LaAgAl [P6̄2m, No. 189] was studied in DFT-r2SCAN, where its absorption cross section per unit volume of a small sphere in water from 400 to 700 nm equals 17 μm²/μm³ and its absorption cross section per unit volume of a small sphere in water from 700 to 1350 nm equals 4.7 μm²/μm³.